Si: silicon with 1 C, 1 O and 2 Si added, structure ed0d9a / PBEsol / energy from the start 0.84 eV